Simulation summary

[r²SCAN] As2BaMn2 [I4/mmm, tetragonal]: calculated least direct gap = 0.79 eV
[r²SCAN+rVV10] α-GeTe: calculated least direct gap = 0.71 eV, calculated band gap with spin-orbit coupling = 0.43 eV; vs expt.: optical gap = 0.5 eV
[HSEsol] Cl5Cs2ISb [P4/mmm, tetragonal]: calculated least direct gap = 0.99 eV, calculated band gap with spin-orbit coupling = 0.80 eV, density = 3.74 g/cm³, energy above competing phases = 19 meV/atom
[r²SCAN+U] CoGaGeO5 [P-1]: calculated least direct gap = 3.01 eV
[HSE] BeCd3Te4 [Cmc21, orthorhombic]: calculated least direct gap = 1.98 eV, density = 5.64 g/cm³, energy above competing phases = 43 meV/atom
[r²SCAN+rVV10] Fe2HfSe4 [P2/m, monoclinic]: calculated least direct gap = 0.22 eV
[HSE] Au2S4Se [P21/m, monoclinic]: calculated least direct gap = 1.49 eV, calculated band gap with spin-orbit coupling = 1.15 eV
[r²SCAN+rVV10] AlTiNS2 [C2/m]: calculated least direct gap = 0.92 eV
[r²SCAN+rVV10] O7PTmW [R-3m, rhombohedral] (remark: 4f levels left out): calculated least direct gap = 4.29 eV
[HSE] Li6MgF8 [Fm-3m]: calculated least direct gap = 10.96 eV
[HSE] AgF4Ni [I41md, tetragonal]: calculated least direct gap = 1.74 eV
[HSE] B2H2O5Sr [Cm, monoclinic]: calculated least direct gap = 5.86 eV
[HSE] O4ThV [Cmc21, orthorhombic]: calculated least direct gap = 2.64 eV, density = 8.05 g/cm³, energy above competing phases = 70 meV/atom
[HSE] FeKO2 [I-42d, tetragonal]: calculated least direct gap = 4.74 eV, density = 3.31 g/cm³, energy above competing phases = -76 meV/atom
[r²SCAN+rVV10] In2O5Sn [Pnma, orthorhombic]: calculated least direct gap = 1.74 eV
[HSE] PtO(OH)2 [P212121]: calculated least direct gap = 0.25 eV